DFT results

At the r2SCAN, Reuss's bound at 300 K level, ThB4O8 [C2/c] shows a r2SCAN Reuss-averaged bulk modulus at 300 K of 157.7 GPa.

At the r2SCAN+rVV10 level, a neutral vacant tellurium site in CsLu2CuTeSe3 [P3m1] shows a net magnetic moment of the vacancy supercell relative to the pristine supercell of 0.00 μ_B.

At the PBEsol level, MoPt2-type WPt2(031) surface shows a γ_surf of 2.7 J m⁻².

According to r2SCAN+U, TiO2(H) has a shear modulus of elasticity of 42 GPa and a modulus of elasticity of 113 GPa. Measurements on TiO2 (rutile, P42/mnm) find a shear modulus of 108.1 GPa (isotropic polycrystalline average). Measurements on TiO2 (tetragonal) find a Young's modulus of 283 GPa.

At the r2SCAN+rVV10 level, ScGeTe3 [R-3] shows a formation energy per atom of -0.8 eV per atom.

At the HSE06 level, Al2Ge3O9 [P2/m] shows a magnetic moment per atom of 0.0 μB per atom.

According to r2SCAN+rVV10, CsTa7Te4 [Cmmm] has an incompressibility of 57 GPa.

According to HSE06, Zn4Sb2O9 [P-3c1] has a V/N of 11 Å³/atom.

According to r2SCAN, CoNi4Sb4Te [Cmcm] has a formation energy per atom of -0.2 eV per atom.

At the HSE06, as a correction to r2SCAN+U+rVV10 level, the (100) surface of MgMo3F20 [C2/m] shows a HSE06 ionization potential of 11.75 eV and a HSE06 electron affinity of the most stable surface of 6.36 eV.

At the r2SCAN level, a neutral vacant oxygen site in Li3Mn3O8 [R-3m] (O-rich chemical potentials) shows a defect formation energy of 0.3 eV.

At the r2SCAN level, (NH4)2Cd4ClF9 [P2_1/m] shows a shear modulus of elasticity of 15 GPa and a modulus of elasticity of 43 GPa.